ScGe (scandium monogermanide) (Cmcm); DFT (r2SCAN); r2SCAN electron-phonon resistivity at 300 K in the lowest-resistivity direction: 10.93 μΩ·cm; resistivity anisotropy ρ_max/ρ_min (r2SCAN): 5.73; phonon contribution to the resistivity at 77 K (Ziman formula, r2SCAN meta-GGA): 2.67 μΩ·cm; phonon-limited temperature coefficient of resistivity α (r2SCAN, 300 K): 0.377 % per K; r2SCAN Drude scattering time τ at 300 K: 14.2 fs; plasma energy ħω_p (r2SCAN): 3.98 eV
C1 N1 Ta4 (C2/m); DFT (r2SCAN); r2SCAN electron-phonon resistivity at 300 K in the lowest-resistivity direction: 13.82 μΩ·cm; resistivity anisotropy ρ_max/ρ_min (r2SCAN): 1.39; phonon contribution to the resistivity at 77 K (Ziman formula, r2SCAN meta-GGA): 2.31 μΩ·cm; phonon-limited temperature coefficient of resistivity α (r2SCAN, 300 K): 0.398 % per K; r2SCAN Drude scattering time τ at 300 K: 9.5 fs; plasma energy ħω_p (r2SCAN): 5.57 eV
HfCoAl2 (Cmcm); DFT (r2SCAN); r2SCAN electron-phonon resistivity at 300 K in the lowest-resistivity direction: 16.76 μΩ·cm; resistivity anisotropy ρ_max/ρ_min (r2SCAN): 2.84; phonon contribution to the resistivity at 77 K (Ziman formula, r2SCAN meta-GGA): 4.00 μΩ·cm; phonon-limited temperature coefficient of resistivity α (r2SCAN, 300 K): 0.371 % per K; r2SCAN Drude scattering time τ at 300 K: 11.8 fs; plasma energy ħω_p (r2SCAN): 3.93 eV
N3 Y1 Zr2 (P-3m1); DFT (r2SCAN); r2SCAN electron-phonon resistivity at 300 K in the lowest-resistivity direction: 18.15 μΩ·cm; resistivity anisotropy ρ_max/ρ_min (r2SCAN): 1.18; phonon contribution to the resistivity at 77 K (Ziman formula, r2SCAN meta-GGA): 1.54 μΩ·cm; phonon-limited temperature coefficient of resistivity α (r2SCAN, 300 K): 0.440 % per K; r2SCAN Drude scattering time τ at 300 K: 6.7 fs; plasma energy ħω_p (r2SCAN): 6.17 eV
Ta2Si (ditantalum silicide) (I4/mcm); DFT (r2SCAN); r2SCAN electron-phonon resistivity at 300 K in the lowest-resistivity direction: 27.98 μΩ·cm; resistivity anisotropy ρ_max/ρ_min (r2SCAN): 1.55; phonon contribution to the resistivity at 77 K (Ziman formula, r2SCAN meta-GGA): 6.16 μΩ·cm; phonon-limited temperature coefficient of resistivity α (r2SCAN, 300 K): 0.362 % per K; r2SCAN Drude scattering time τ at 300 K: 10.2 fs; plasma energy ħω_p (r2SCAN): 3.63 eV